First-principles data

Crystal  Symmetry  Case  Theory  Result
NiAuSn2  Pmmn, orthorhombic  (001) face, 9.0 Å thick film  r2SCAN+rVV10  surface energy σ 1.07 J/m2
MgTe (magnesium telluride)  Pmmn, orthorhombic  (010) face, 7.0 Å thick film  r2SCAN meta-GGA  conduction band minimum below the vacuum level 3.15 eV
Co2Pt  -  slab model of the (001) surface, thickness ~11 Å, Fe replacing the outermost Co atoms  PBEsol+DMFT  maximum PM-phase persistent d-shell moment 2.724 μB; largest instantaneous d-electron local moment 2.902 μB
Ba2ScAsO6  Fm-3m  F substituting for O, 1 in 24  r2SCAN meta-GGA  substitution energy E_sub -0.23 eV